DFT results

Compound	Space group	Case	Method	Remark	Result
Hf₂Si₃C₅	No. 156	N_{C} (site 5 of 5), 1/15 substitution	AM05	doubtful: the moment doesn't fit the electron count, so bands are partly filled on this k-mesh	net spin magnetisation per cell 0.670 Bohr magnetons; largest on-site spin moment 0.091 Bohr magnetons
SiGe(001) surface	No. 51	5.6 Å film with H-terminated surfaces	DFT (PBEsol)	-	E_vac − E_VBM 5.26 eV
In₂Ga₂AlP₅(112̄0) surface	No. 160	thickness t = 7.9 Å	DFT-LDA	-	E_vac − E_VBM 5.56 eV
ZnCr₂O₄	No. 141	N_{O}, 1/16 substitution	DFT (PBE)	-	a-axis length 5.965 angstrom; c 8.280 angstrom; mean distance between the dopant and its 4 nearest neighbours 1.947 angstrom; per-atom volume change ΔV/V_0 -0.351 %
Hf₂Zr₃Al	No. 155	Nb_{Hf}, 1/8 substitution	DFT (PBE)	-	electronic density of states near the Fermi level (within about 0.4 eV) 0.908 states/eV per atom
HfZrO₄(010) surface	No. 7	thickness t = 5.2 Å	DFT (PBE)	doubtful: it includes the strain energy of another functional's geometry	surface formation energy 1.02 J/m2
Fe3N	P6322	neutral N interstitial, 24-atom cell	DFT (PBE)	-	electronic density of states near the Fermi level (within about 0.4 eV) 0.932 states/eV per atom; spin polarisation near the Fermi level -45.78 %; net spin magnetisation per cell 32.72 Bohr magnetons; largest on-site spin moment 2.116 Bohr magnetons
NbMoS₄	No. 8	two-dimensional crystal, 1-layer	DFT-LDA	-	work function Φ 6.27 eV